[vdW-DF3-opt2] LaRuFeP2 (space group I-4m2), Hf substituting for La, 1 in 5: near-Fermi-level density of states (DOS, window half-width ≈ 0.4 eV) = 0.547 states/eV per atom
[HSE06 hybrid DFT] Mg4Zn4S7Se (space group Pm), neutral S vacancy (site 2 of 7), 32-atom cell, from the pure elements: formation enthalpy = 4.11 eV
[r2SCAN meta-GGA] Hg2ZnS3 (space group C2), copper-for-mercury substitution (Cu_Hg), 1 in 8: lattice parameter a = 6.428 Å, b lattice parameter = 4.456 Å, c-axis length = 9.341 Å, average distance from the impurity site to the 2 nearest atoms = 2.206 Å, relative change in volume per atom = -2.725 %
[DFT (PBEsol)] LaBiO3 (space group P21/c), (010) surface, 9.5 Å film: electron affinity = 2.15 eV
[HSE06 hybrid DFT] Cs2TiF4Cl2 (space group C2/m): calculated min. direct gap = 5.001 eV
[r2SCAN meta-GGA] VMo2(001) surface (space group P21/m), 14.9 Å film: surface energy σ = 2.99 J/m²
[r2SCAN meta-GGA] La2Pt4AlSi3 (space group C222), germanium-for-silicon substitution (Ge_Si) (4-fold site), 1 in 9: substitutional energy = 0.25 eV
[rMS-RPBEl] In3Ga4P3As4 (space group R3m), Cd substituting for In (next to 4 As), 1 in 9 (remark: doubtful: it includes the strain energy of another functional's geometry): substitutional energy = 0.62 eV